First-principles data

Crystal, Case, Theory, Remark, Energy relative to 3 perovskite CaZrO3 + 1 rock-salt CaO [meV per formula unit]
Ruddlesden-Popper Ca4Zr3O10, stress-free, LDA, not checked against measurements; the Ruddlesden-Popper cell can't hold tilts that may lower it, 324.8